Hf solute at the Σ9(114)[1$\bar{1}$0] STGB in bcc Mo, substituting for Mo 1.9 Å from the boundary plane, one solute atom per 0.84 nm² | r2SCAN (remark: this method missed its lab check) | segregation energy from a substitutional site in bulk Mo (negative if bound): 0.02 eV
Pb-segregated Mo(001)/TiN(001) coincidence interface, substituting on the most compressed Mo site, one solute atom per 0.79 nm², matched at 8:9 surface cells, rotated by 45°, TiN strained by -0.7% and -0.7% | r2SCAN (remark: not checked against measurements; an idealized interface, with no sites tried inside the TiN) | segregation energy from a substitutional site in bulk Mo (negative if bound): -0.12 eV